Simulation summary

an N vacancy near the interface of SiO2 deposited on the polar faces of Al0.25Ga0.75N (5.8 Å deep in Al0.25Ga0.75N from interface 2, the N-polar (000-1) face of Al0.25Ga0.75N in contact with SiO2, coordinated by 2 Al and 2 Ga) was studied in TASK (remark: one site in one model; a metastable level in HSE06; includes a wider rearrangement of the stack; the same calculation in HSE06 missed its lab check), where its transition level above valence band of Al0.25Ga0.75N (+2/+1) equals 0.21 eV.